At the B3LYP-D4/C-PCM with no outer waters level, the aqueous species Co(C2H3O2)(OH)(H2O)4⁺ (octahedral, singlet, ligand bound by 1 carboxyl O; ligand, in any protonation state: acetate) shows a bond length r(Co–O) to the ligand's carboxyl group of 1.889 Å, a Co–OH bond length of 1.837 Å, a shortest Co–OH2 bond length of 1.911 Å and a longest Co–OH2 bond length of 1.996 Å.